Calculated properties

AuK2As (space group Cmcm) (under biaxial strain of +1% in the (001) plane) was studied in GGA-PBE, where its strain energy Es equals 0.867 meV atom⁻¹ and its average in-plane stress (tensile positive) equals 0.437 GPa.
HfZrCrN3 (space group P3m1) was studied in DFT-LDA, where its net magnetization equals 0.0 μB per atom.
Within GGA-PBEsol, NiPtIr2Si4 (space group Pm) is found to have a N(E) within ~0.2 eV of EF of 0.243 states/eV per atom.
Experimentally, Ti (P6/mmm) has a bulk modulus of 138 GPa (ω). Within PET-MAD-S 1.6 (machine-learned potential), Ti (space group P6/mmm) is found to have a B0 of 103 GPa.